{"formula": "amorphous HfO₂ surface bearing 6.7 OH groups per nm²", "case": "reaction O-H* + HfI4 → O-HfI3* + HI at a full inhibitor layer of acetylacetone (enol) (bound by Hacac + OH* → C5H7O2* + H2O; 3.3 per nm²), 1.19 nm² surface unit cell, gas-phase pressure of 10 Pa", "xc": "transition-state theory on rev-vdW-DF2//r²SCAN+rVV10", "remark": "not checked against measurements; a surface atom is drawn up, over an unknown barrier; one patch of a glass that a learned potential made; with estimated vibrations", "Arrhenius desorption energy E_des of the gaseous product, T = 250 °C [eV]": 0.37, "250 °C desorption rate constant of the gaseous product, as log10(k/s⁻¹)": 12.0}
{"formula": "amorphous SiO₂ surface bearing 4.1 OH groups per nm²", "case": "reaction O-H* + CoCp2 → O-Co(C5H5)* + CpH (CoCp2 = bis(cyclopentadienyl)cobalt) at a full inhibitor layer of bis(dimethylamino)dimethylsilane (bound by SiMe2(NMe2)2 + H* → SiC4H12N* + C2H7N; 2.1 per nm²), less one molecule per cell,, 1.45 nm² surface unit cell, gas-phase pressure of 10 Pa", "xc": "transition-state theory on rev-vdW-DF2//r²SCAN+rVV10", "remark": "not checked against measurements; one patch of a glass that a learned potential made; the reference layer relaxed to a lower form; the slab has a lower form; with estimated vibrations", "Arrhenius desorption energy E_des of the gaseous product, T = 250 °C [eV]": 0.86, "250 °C desorption rate constant of the gaseous product, as log10(k/s⁻¹)": 10.4}
{"formula": "clean W(110)", "case": "reaction C4H9* + H2 → C4H10 + H* at a full inhibitor layer of butanethiol (bound by BuSH → C4H9* + S* + ½ H2; 2.7 per nm²), 1.48 nm² surface unit cell, gas-phase pressure of 10 Pa", "xc": "transition-state theory on rev-vdW-DF2//r²SCAN+rVV10", "remark": "r2SCAN+rVV10 missed its lab check on layers' densities and losses", "Arrhenius desorption energy E_des of the gaseous product, T = 250 °C [eV]": 0.39, "250 °C desorption rate constant of the gaseous product, as log10(k/s⁻¹)": 11.8}
{"formula": "beta-Si₃N₄ (0001) with 6.0 OH and 6.0 NH groups per nm²", "case": "reaction O-H* + HfI4 → O-HfI3* + HI, 1.50 nm² surface unit cell, gas-phase pressure of 10 Pa", "xc": "transition-state theory on rev-vdW-DF2//r²SCAN+rVV10", "remark": "not checked against measurements; the slab has a lower form", "Arrhenius desorption energy E_des of the gaseous product, T = 250 °C [eV]": 0.29, "250 °C desorption rate constant of the gaseous product, as log10(k/s⁻¹)": 11.8}
{"formula": "amorphous Ta2O5 with 4.7 OH per nm²", "case": "reaction O-H* + HfCp(OMe)3 → O-Hf(C5H5)(OMe)2* + MeOH (HfCp(OMe)3 = (cyclopentadienyl)trimethoxohafnium), 1.27 nm² cell, gas at 10 Pa", "xc": "transition-state theory on HSE06-D3(BJ)//r²SCAN+rVV10", "remark": "not checked against measurements; one patch of a glass that a learned potential made; the slab has a lower form; with estimated vibrations", "Arrhenius desorption energy E_des of the gaseous product, T = 250 °C [eV]": 0.92, "250 °C desorption rate constant of the gaseous product, as log10(k/s⁻¹)": 10.9}
{"formula": "amorphous Al2O3 with 7.2 F per nm²", "case": "reaction F* + aniline → NHPh* + HF, 1.11 nm² cell, gas at 10 Pa", "xc": "transition-state theory on rev-vdW-DF2//r²SCAN+rVV10", "remark": "not checked against measurements; one patch of a glass that a learned potential made; the slab has a lower form", "Arrhenius desorption energy E_des of the gaseous product, T = 250 °C [eV]": 0.29, "250 °C desorption rate constant of the gaseous product, as log10(k/s⁻¹)": 12.4}
{"formula": "2×1-reconstructed Si(100) with both atoms of each dimer terminated by one H apiece", "case": "reaction Si-H* + Hf(MeCp)2Me2 → Si-Hf(MeCp)2Me* + CH4 (Hf(MeCp)2Me2 = dimethylbis(methylcyclopentadienyl)hafnium), 1.18 nm² surface unit cell, gas-phase pressure of 10 Pa", "xc": "transition-state theory on HSE06-D3(BJ)//r²SCAN+rVV10", "remark": "not checked against measurements", "Arrhenius desorption energy E_des of the gaseous product, T = 250 °C [eV]": 0.11, "250 °C desorption rate constant of the gaseous product, as log10(k/s⁻¹)": 11.3}
{"formula": "AlN(0001) with 75% of the surface Al atoms bearing NH₂ and 25% bearing NH₃", "case": "reaction N-H* + SiMe3(NMe2) → N-SiMe3* + HNMe2 (SiMe3(NMe2) = (dimethylamino)trimethylsilane), 1.00 nm² surface unit cell, gas-phase pressure of 10 Pa", "xc": "transition-state theory on ωB97M-V//r²SCAN+rVV10", "remark": "not checked against measurements; the polar slab has an unscreened field", "Arrhenius desorption energy E_des of the gaseous product, T = 250 °C [eV]": 0.38, "250 °C desorption rate constant of the gaseous product, as log10(k/s⁻¹)": 12.0}
{"formula": "amorphous TiO₂ surface bearing 4.1 OH groups per nm²", "case": "reaction Ru(dmbd)(CO)3 → Ru(dmbd)(CO)2* + CO (Ru(dmbd)(CO)3 = tricarbonyl(2,3-dimethylbutadiene)ruthenium), 1.46 nm² surface unit cell, gas-phase pressure of 10 Pa", "xc": "transition-state theory on rev-vdW-DF2//r²SCAN+rVV10", "remark": "not checked against measurements; one patch of a glass that a learned potential made; with estimated vibrations", "Arrhenius desorption energy E_des of the gaseous product, T = 250 °C [eV]": 0.21, "250 °C desorption rate constant of the gaseous product, as log10(k/s⁻¹)": 11.4}
{"formula": "hydroxylated monoclinic ZrO₂(1̄11) with 4.5 bridging OH nm⁻²", "case": "reaction [C4H10O3P]H* + Ru(EtCp)2 → [C4H10O3P]Ru(EtCp)* + EtCpH (Ru(EtCp)2 = bis(ethylcyclopentadienyl)ruthenium) at a full inhibitor layer of butylphosphonic acid (bound by BuPO3H2 + OH* → PC4H10O3* + H2O; 4.5 per nm²), less one molecule per cell,, 1.33 nm² surface unit cell, gas-phase pressure of 10 Pa", "xc": "transition-state theory on rev-vdW-DF2//r²SCAN+rVV10", "remark": "not checked against measurements; the reference layer relaxed to a lower form; with estimated vibrations", "Arrhenius desorption energy E_des of the gaseous product, T = 250 °C [eV]": 1.12, "250 °C desorption rate constant of the gaseous product, as log10(k/s⁻¹)": 5.6}
{"formula": "clean Ru(0001)", "case": "reaction C4H9S* + H2 → BuSH + H* at a full inhibitor layer of butanethiol (bound by BuSH → C4H9S* + ½ H2; 5.7 per nm²), 1.57 nm² surface unit cell, gas-phase pressure of 10 Pa", "xc": "transition-state theory on rev-vdW-DF2//r²SCAN+rVV10", "remark": "r2SCAN+rVV10 missed its lab check on layers' densities and losses", "Arrhenius desorption energy E_des of the gaseous product, T = 250 °C [eV]": 0.83, "250 °C desorption rate constant of the gaseous product, as log10(k/s⁻¹)": 11.0}